a single Cr adatom on bare β-Mo2N(001) / rev-vdW-DF2 / distance to the nearest N atom (at the easiest hop's saddle): 2.36 Å / height above the clean surface's outermost atom (at the easiest hop's saddle): 1.69 Å / Bader charge (at the easiest hop's saddle): 0.29 e / magnitude of its Hirshfeld spin moment (at the easiest hop's saddle): 3.83 μB